Calculations on Mo_i in amorphous Ta₅₀N₃₂O₁₈ (relaxed from the largest voids, mean over sites) with r²SCAN (remark: a learned potential made the glass) yield a Bader charge of Mo at its equilibrium site of 0.67 e, an atomic volume of Mo at its relaxed site from Bader analysis of 15.8 Å³, a magnetic moment of Mo at rest of 0.1 μB and a distance from Mo to its nearest neighbor at rest of 2.06 angstrom.
Calculations on Pca2₁ Hf₀.₅Zr₀.₅O₂ with Al on 12.5% and Nb on 12.5% of the cation sites (stress-free, one quasi-random Hf12Zr12Al4Nb4O64 cell, uniform polarization reversal with the polar and spacer layers swapping roles) with r²SCAN (remark: the same calculation in r2SCAN+rVV10 missed its lab check; real films switch at far lower fields) yield an intrinsic coercive field from the maximum slope of the switching path, forward of 8.1 MV/cm and a theoretical intrinsic coercivity from the steepest slope of the polarization-reversal path, backward of 5.2 MV/cm.